1. V2ThH2 [P6/mmm]: DFT-PBEsol (remark: without LO-TO splitting) highest optical phonon frequency at Γ 1038 cm-1